Simulation summary

P1 Re3 S3 (space group R-3) / DFT-r2SCAN / ρ 8.56 g/cc / cohesive energy per atom 5.44 eV atom⁻¹